PET-OMAD-S (machine-learned potential) gives Au8Ga2Sb (gold gallium antimonide) in No. 12 (remark: without LO-TO splitting) a highest optical phonon frequency at Γ of 186 1/cm.
HSEsol+SOC gives the (110) GeTe2 surface in No. 122 (12.3 Å film) a calculated Eg of 0.0 eV. Experiment gives GeTe2 (phase not stated) an optical gap of 0.81 eV (film, annealed at 120 °C, partly crystallised, Tauc plot).
EAM (force field) predicts that W3Ta2MoAl2 in Pm has a polycrystalline shear modulus in the Voigt-Reuss-Hill approximation of 93.01 GPa, a modulus of elasticity (Hill average) of 246.4 GPa, a max. Γ phonon freq. (computed cell) of 284.6 1/cm, an excess enthalpy over a mechanical mixture of Pmm2 W3Mo3Al2 and Pmm2 W3Ta3Al2 of -6.735 meV/atom, a Hill-averaged Poisson ratio of 0.325 and a longitudinal wave velocity of the polycrystalline aggregate of 5.283 km s⁻¹.
DFT (r2SCAN) gives Te on the As site (TeAs) in Sr3AsSb in No. 59 (1 in 6) a cell length a of 4.783 Å, a length of lattice vector b of 7.687 Å, a c-axis lattice parameter of 9.860 Å, a ⟨d⟩ from the doped site to its 7 NNs of 3.329 Å and a lattice volume change on a per-atom basis of 1.380 %.
HISS predicts that a slab model of the (010) surface of AcLaS4 (actinium lanthanum sulfide) (about 8 Å thick (on the ordered crystal's own axes)) has a calculated min. direct gap of 3.023 eV.
r2SCAN+D3(BJ) predicts that As substituting for S (site 4 of 6) in Sn2S3Se in P3m1 (1 in 18) has a total magnetization of the cell of 1 Bohr magnetons and a highest spin magnetic moment among all atomic sites of 0.296 Bohr magnetons.
PBEsol+D3(BJ) gives the neutral Ga self-interstitial (Ga_{i}) in chalcopyrite CuGaTe2 (32-atom cell, from the pure elements) (remark: doubtful: it includes the strain energy of another functional's geometry) a defect formation energy of 1.2 eV.
DFT-PBEsol gives TiTaSi in P4/nmm a frequency of the lowest Γ-point optical mode (negative values denote imaginary frequencies) of 94.12 1/cm.
SOGGA predicts that NaAuCo2O4 (sodium gold cobalt oxide) in No. 12 (remark: doubtful: it includes the strain energy of another functional's geometry) has an excess enthalpy over a mechanical mixture of P63/mmc AuCoO2 and P63/mmc NaCoO2 of 99.47 meV/atom.
PET-OMAD-S (machine-learned potential) gives HfZr3C2 (hafnium zirconium carbide) in No. 164 a polycrystalline shear modulus in the Voigt-Reuss-Hill approximation of 31.74 GPa, a modulus of elasticity (Hill average) of 87.00 GPa, a single-crystal elastic constant C11 of 241.5 GPa, a single-crystal elastic constant C12 of 63.39 GPa, a single-crystal elastic constant C13 of 47.31 GPa and a single-crystal elastic constant C33 of 212.9 GPa.
r2SCAN+SOC predicts that Zr substituting for Ti (site 3 of 4) in Ti4Nb3VN8 in Cm (1 in 12) has a density of states within about 0.4 eV of the Fermi energy of 0.423 states/eV per atom.
HSE03 gives intermetallic YScAgCu in No. 99 a density of states within about 0.4 eV of the Fermi energy of 0.625 states/eV per atom.